Simulation summary

Crystal; Space group; System; Method; Remark; Result
diffusion of the interstitial O along the coincidence interface of Si-terminated NiSi2(111) with Ta-terminated WC-type TaN(0001); -; 7:12 lattice match, 10.9° rotation, strains of -1% and -1% in TaN; DFT-PBEsol; "the same calculation in r2SCAN missed its lab check; an idealized interface"; "migration barrier (along [-101]) 1.80 eV; migration barrier (along [1-21]) 1.80 eV; migration barrier in the easiest direction minus the bulk's 1.05 eV; migration barrier in the easiest direction minus the bulk's, plus the segregation energy -0.97 eV"
amorphous ternary oxide containing indium and gallium in a mole ratio of 3 to 1; -; "Ga atom (neighbours O at 1.82, 1.85 and 1.87 Å; H at 1.57 Å; nearest metal In at 3.24 Å; 1.57 Å from the defect) at interstitial H (charge -1; as H on metal; nearest metals Ga at 1.6 Å, In at 2.4 Å, In at 3.1 Å, In at 3.3 Å and Ga at 3.6 Å)"; HSE06 ΔSCF on r2SCAN geometries; "not checked against measurements; a learned potential made the glass; usually not the lowest form at this charge; includes a lasting rearrangement of the glass; without the cell's charged background, about 0.2 eV higher per unit of positive charge"; core-level Ga 2p binding-energy shift (relative to its element's mean in the defect-free film) 0.06 eV
beta-gallium oxide; No. 12; Ga-site Si paired with the O self-interstitial, charge +1, at a 4-fold site of Ga and a 3-fold site of O, Cs symmetry, local vibrational mode: the 3rd highest of 5; PBEsol at r2SCAN's lattice; its lab check passed, but had no case like this; harmonic wavenumber 912 cm-1
WO₃ (tungsten trioxide); No. 14; W-site Re; DD-RSH-CAM; "spin-orbit coupling matters here, and is left out; not converged with the cell's size; less sure for a partly filled d or f shell; a lower state may be missing"; "transition level above valence band (+1/0) 2.88 eV; transition level below conduction band (+1/0) 0.98 eV; transition level above valence band (0/-1) 3.15 eV; transition level below conduction band (0/-1) 0.71 eV"
clean Ge(111)-2×2 with adatoms; -; "reaction SiF4(g) → SiF3* + F* (dissociative adsorption; SiF3 goes to the Ge rest atom and F to the Ge adatom) at an adatom and the nearest rest atom (bare Ge and bare Ge), 1.66 nm² cell"; r2SCAN+rVV10; -; "length of the new Si-Ge bond in the product 2.36 Å; length of the new F-Ge bond in the product 1.75 Å"
hydroxylated hexagonal La2O3(0001), with 10.0 OH per nm²; -; "C atom (in C3H9Si; bonded to 3 H and Si; one of 3 alike) of reacted SiMe3Cl (split into C3H9Si (on O) and Cl (on La)), coverage 0.83 per nm²"; PBEsol ΔSCF on r2SCAN+rVV10 geometries; "its lab check passed, but had no case like this; one of several forms of this termination; the surface is metastable, as it has a lower form; other products may be lower; a little less sure, as it converged slowly"; core-level C 1s binding energy (from the vacuum level of the adsorbate-free surface, calibrated to one measured line) 287.83 eV
Al(CH₃)Cl₂ adsorbed on Al/Cu-terminated η2-CuAl(001) (axes b < c < a); -; -; optB88-vdW//rev-vdW-DF2; the same calculation in rev-vdW-DF2 missed its lab check; "adsorption energy (negative if bound) -2.12 eV; formation energy (against Al(s), CH4(g), HCl(g) and H2(g)) -3.91 eV"
Si₀.₅Ge₀.₅(100) with OH-terminated Si and H-terminated Ge on every dimer, on alternate sides of the row; -; reaction O-H* + WF6 → O-WF5* + HF (first ligand exchange), in-plane supercell area 1.22 nm²; HSE06-D3(BJ)//r2SCAN+rVV10 with a ωB97M-V cluster correction; "not checked against measurements; one random arrangement of the alloy"; "adsorption energy before reaction (negative if bound) -0.64 eV; reaction energy (from the separated reactants to the separated products) -0.75 eV; reaction energy (from the separated reactants to the adsorbed products, before desorption) -1.18 eV; desorption energy of the gaseous product 0.44 eV"